Simulation summary

Sc3CuO6 [P-1, #2] by r2SCAN → density ρ 4.28 g/cm^3, decomposition energy (negative if stable) 82 meV per atom, atomization energy per atom 6.27 eV atom⁻¹
CoWO6C [Pc, #7] by r²SCAN+U+rVV10 → density ρ 5.51 g/cm^3, decomposition energy (negative if stable) 57 meV per atom
MnTa4C5 [R-3m, #166] by r2SCAN → magnetic moment per atom 0.24 μ_B/atom
Fe22Mg7O40 [Cm, #8] by r²SCAN+U → density ρ 4.49 g/cm^3, decomposition energy (negative if stable) 60 meV per atom
MnMo6Ti [R-3m, #166] by PBEsol → G 109 GPa, elastic modulus 287 GPa
GaGeF7 [C2221, #20] by r²SCAN+rVV10 → formation energy -2.71 eV atom⁻¹
Ta12Os8C11 [P-3] by r2SCAN → formation energy -0.49 eV atom⁻¹
Ta2CoS6 [P-1, #2] by r²SCAN+rVV10 → site magnetic moment (max.) 1.04 μB, magnetization 0.00 T, lowest energy among non-FM spin configurations, referenced to FM -5 meV per magnetic atom